DFT results

According to r²SCAN+rVV10, triclinic C19H16N2OS (P1) has an effective hole mass 8° away from the [1−10] direction of 8.4 m_0.